Calculated properties

Task: estimate the PBEsol result for a neutral vacancy on the ruthenium sublattice in tetragonal Fe1 Ge2 Ru1 Sr1 (I-4m2) (25 atoms per supercell).
Answer: density of states within about 0.4 eV of the Fermi energy 0.755 states/eV per atom, spin polarization near EF -42.93 %, total spin magnetic moment of the cell 7.107 μB and maximum spin magnetic moment on a single atom 1.773 μB

Task: estimate the PET-MAD-S 1.6 (machine-learned potential) result for Sc4Ru8Ga2AlIn (I4/mmm).
Answer: incompressibility 158 GPa

Task: estimate the LDA result for Te substituting for S (site 1 of 2) in Cu2CdSiS3Se (Cm) (1 in 12) (remark: doubtful: it includes the strain energy of another functional's geometry).
Answer: substitution energy 1.36 eV

Task: estimate the HSE06 result for copper at the nickel position (next to 3 B and 10 Ni) in triclinic B1 Ni3 (P1) (site fraction 1/24).
Answer: density of states within about 0.4 eV of the Fermi energy 0.442 states/eV per atom

Q: What does r2SCAN+SOC give for a neutral lanthanum-on-gallium antisite defect in tetragonal Ga2 La2 Sn1 (P4/mbm) (30 atoms per supercell)?
A: The density of states within about 0.4 eV of the Fermi energy is 0.601 states/eV per atom.

In the lab, Cs1 H1 Se1 (Pm-3m) shows a formation enthalpy of -36.7 kcal/mol (298 K).
Task: estimate the LDA result for rhombohedral Cs1 H1 Se1 (R3m) (remark: doubtful: it relaxed to a cell whose proportions differ from the given one's by over 8%).
Answer: formation energy -0.88 eV per atom

Task: estimate the r²SCAN result for a neutral vacancy on the nickel sublattice (site 2 of 3) in hexagonal Ni7 Ta1 (P-6m2) (supercell of 24 atoms, under tantalum-rich conditions).
Answer: E_form 1.41 eV

Task: estimate the PBEsol result for manganese at the silicon position in orthorhombic Ni1 Si1 (Pmmn) (site fraction 1/16).
Answer: density of states within about 0.4 eV of the Fermi energy 0.290 states/eV per atom, spin polarization near EF -11.45 %, total spin magnetic moment of the cell 3.93 μB and maximum spin magnetic moment on a single atom 3.238 μB

Q: What does r²SCAN give for trigonal Mo1 N4 Ti1 V2 (P3m1)?
A: The unit-cell edge length a is 2.808 angstrom and the cell length c is 10.78 angstrom.

Task: estimate the r2SCAN+SOC result for the (11-20) surface of BaThSb2 (R-3m) (9.2 Å film).
Answer: conduction band minimum below the vacuum level 3.02 eV

Task: estimate the TASK result for a neutral Br-on-In antisite (site 2 of 2) in CaIn2PbBr6 (R3) (30-atom cell).
Answer: theoretical widest gap in the density of states around EF 2.573 eV and theoretical HOMO-LUMO gap 1.424 eV

Q: What does mBEEF give for a (110)-oriented surface of cubic Li1 Ni2 Si1 (Fm-3m) (5.8 Å slab)?
A: The density of states within about 0.2 eV of the Fermi energy is 0.504 states/eV per atom.